First-principles data

Sc3As2S (space group Immm), -3% biaxial strain in the (100) plane, other dimensions held by PET-MAD-S 1.6 (machine-learned potential) (remark: without LO-TO splitting) => highest optical phonon frequency at Γ 312 cm-1
rhombohedral Al₅P₃Bi₂ (space group R3m, No. 160) by r²SCAN => crystallographic density D_x 4.347 g/cm^3, average distance from each atom to its closest neighbor 2.460 Å, lattice parameter along the a axis 4.102 Å, cell length c 50.78 Å, mean bond length between the Bi site and its 4 nearest neighbours 2.654 Å
orthorhombic TaNb₃AsN₃ (space group Pmm2, No. 25) by rev-vdW-DF2 => density of states within about 0.2 eV of the Fermi energy 0.444 states/eV per atom
monoclinic Ba₂LaNbO₆ (space group C2/m, No. 12), uniaxial [100] strain of +2% by HSE06 => maximum distance from La to its first-shell neighbors 2.417 Å, average transverse strain -0.565 %
trigonal HfSn₄S₆Se₄ (space group P3m1, No. 156), biaxial ε_∥ = +1.5%, (0001) plane by r2SCAN+D3(BJ)-ATM => calculated VBM–CBM gap 0.76 eV
tetragonal Ni₂B (dinickel boride) (space group I4/mcm, No. 140) by r²SCAN => crystallographic density D_x 8.323 g/cm^3, average distance from each atom to its closest neighbor 2.111 Å, lattice parameter along the a axis 4.927 Å, cell length c 4.215 Å, mean bond length between the Ni site and its 15 nearest neighbours 2.446 Å; vs lab value: density = 7.9 g/cm³ (CuAl2 type), a = 4.993, c = 4.249 Å (CuAl2 type)
RbCsMgBrCl3 (space group I4mm) by r²SCAN => static dielectric constant ε_0 6.4
cubic Zr₂MoAu (space group Fm3̄m, No. 225) by LDA => E_form -0.30 eV per atom
monoclinic Cu₃TaSe₂STe (space group Cm, No. 8) by PBEsol => average high-frequency dielectric constant 7.927, directionally averaged long-wavelength refractive index 2.815
triclinic Nb₂MoO₈ (space group P1, No. 1), biaxial ε_∥ = +2.4%, (001) plane by MN12-SX => calculated VBM–CBM gap 3.90 eV
monoclinic BaTaNbO₆ (space group Cm, No. 8) by r²SCAN => crystallographic density D_x 5.968 g/cm^3, average distance from each atom to its closest neighbor 1.961 Å, lattice parameter along the a axis 9.923 Å, unit-cell parameter b 3.905 Å, cell length c 7.861 Å, lattice angle β of the conventional cell 112.1 °
lonsdaleite germanium, applied [0001]–[112̄0] shear of +4.5% by PBEsol => lowest zone-centre optic mode frequency (negative when imaginary) 49.75 cm-1
cubic Y₃GaN (space group Pm3̄m, No. 221), uniaxial [001] strain of +0.8% by r²SCAN => density of states within about 0.2 eV of the Fermi energy 0.370 states/eV per atom, directionally averaged bare plasma frequency 3.242 eV, in-plane Drude plasma frequency 3.223 eV, intraband plasma frequency ω_p (E ∥ c) 3.279 eV, (ρλ)_avg over directions 22.46 10⁻¹⁶ Ω m², ρλ figure of merit for basal-plane transport 22.70 10⁻¹⁶ Ω m²
tetragonal Al₂TeSe₄ (space group I4/m, No. 87), -3% strain along the [110] axis, no transverse cell relaxation by evGW0@r2SCAN => calculated VBM–CBM gap 2.66 eV
rhombohedral LuAgSSe (space group R3̄m, No. 166) by optB88-vdW => hole effective mass (harmonic mean over directions) 0.976 mₑ
Mg2GeZnO4 (space group Pmm2) by PBEsol (remark: without LO-TO splitting) => highest optical phonon frequency at Γ 551 cm-1